First-principles data

| compound | symmetry | system | theory | remark | result |
|---|---|---|---|---|---|
| HfN (hafnium nitride) | Fm-3m, #225 | vacancy-mediated migration of In, on Hf's site, paired with a vacancy of Hf | r²SCAN | - | net atomic charge of In from Bader analysis, lowest-energy state 1.65 e; magnetic moment of the indium atom in the minimum-energy configuration 0 Bohr magnetons; defect-induced volume change upon relaxation, lowest-energy state -0.5 Å³; nearest indium-nitrogen separation in the lowest-energy state 2.20 Å |
| an extra In atom in amorphous Ti35Al15N50 | - | relaxed from the largest voids, mean over sites | r²SCAN | a learned potential made the glass | net atomic charge of In at its resting site from Bader analysis 0.42 e; atomic volume of In at its relaxed site from Bader analysis 19.3 Å³; magnetic moment of In at its equilibrium site 0 Bohr magnetons; relaxed NN distance around In 2.30 Å |
| CuAu-I ordered InGaAs2 | P-4m2 | Te on As's site next to a vacancy of As, In and Ga in alternate (001) planes (the real alloy is mostly random), charge +2, atom: In with 2 As at 2.70 to 2.76 Å, 1 Te at 2.93 Å and 1 In at 3.05 Å, 1.9 Å from the defect | r²SCAN | - | ground-state Bader charge of In 0.46 e; change in In Bader charge relative to the perfect crystal -0.25 e |
| In atom inserted into amorphous La2O3 | - | charge +3, mean over cells' lowest sites | r²SCAN | a learned potential made the glass | Bader charge of In 1.78 e; spin moment of the whole cell (N↑ − N↓) 0.0 Bohr magnetons |
| In on Mo's site in amorphous MoN | - | mean over sites | r²SCAN | a learned potential made the glass | Bader charge of In 1.03 e; Bader volume of In 14.2 Å³; μ(In) 0 Bohr magnetons; minimum interatomic distance to In 2.17 Å |
| clean InAs(110) slab | - | surface In atom (bonded to 3 As, and to O of the adsorbate; 0.2 Å below the adsorbate-free surface's top heavy atom) beside the adsorbed product of the step H2O → OH* + H* (H2O dissociates at a bond to H), coverage 0.64 per nm² | r²SCAN on r²SCAN+rVV10 geometries | the product may have lower forms | ground-state Bader charge of In 1.10 e; atoms-in-molecules (AIM) charge on In with the core vacancy present and its charge counted 1.26 e |
| Nb4N3 | I4/mmm | In on N's site, the lowest of the inequivalent sites | r²SCAN | - | Bader charge on In -0.80 e; In magnetic moment 0 Bohr magnetons; trace of the relaxation volume tensor 19.5 Å³; d_min(In-Nb) 2.51 Å; d_min(In-N) 3.12 Å |
| fluorinated wurtzite ZnO(10-10) (F coverage 11.9 nm⁻²) | - | In atom (in C2H6In; bonded to 2 C, and to O and F of the surface) of reacted InMe3 (split into C2H6In (on F and O) and CH3 (on Zn)), coverage 0.75 per nm² | r²SCAN on r²SCAN+rVV10 geometries | the surface is metastable, as it has a lower form; other products may be lower | ground-state Bader charge of In 1.40 e; atoms-in-molecules (AIM) charge on In with the core vacancy present and its charge counted 1.80 e; number of electrons gained by the adsorbate on core-hole formation from Bader analysis, which overestimates the charge transfer 0.21 |
| TiC (titanium carbide) | Fm-3m, #225 | In_i diffusion | r²SCAN | - | net atomic charge of In from Bader analysis, lowest-energy state 0.11 e; magnetic moment of the indium atom in the minimum-energy configuration 0 Bohr magnetons; defect-induced volume change upon relaxation, lowest-energy state 24.9 Å³; nearest indium-carbon separation in the lowest-energy state 2.20 Å; nearest indium-titanium separation in the lowest-energy state 2.42 Å |
| cubic InP | F-43m, #216 | vacancy–N complex (V_P–N_P), charge -1 | r²SCAN | - | Bader partial charge q on one indium atom lying 1.0 Å from the defect center 0.68 e; Bader partial charge q on one indium atom lying 2.7 Å from the defect center 0.60 e; Bader partial charge q on one indium atom lying 3.0 Å from the defect center 0.96 e; Bader partial charge q on one indium atom lying 3.1 Å from the defect center 0.95 e; Bader partial charge q on one indium atom lying 3.2 Å from the defect center 0.59 e; average Bader charge of 2 P atoms 3.3 Å from the defect center -0.83 e |
| TiN (titanium nitride) | Fm-3m, #225 | added In atom, having taken the site of one Ti, which it pushed off | r²SCAN | - | Bader charge on In 1.71 e; In magnetic moment 0 Bohr magnetons; trace of the relaxation volume tensor 27.9 Å³; d_min(In-N) 2.19 Å |
| monoclinic HfO2 | - | Li–In complex (Li_i–In_Hf), charge 0, atom: In with 7 O at 2.14 to 2.44 Å and 1 Li at 2.36 Å, part of the defect | r²SCAN | - | ground-state Bader charge of In 1.97 e |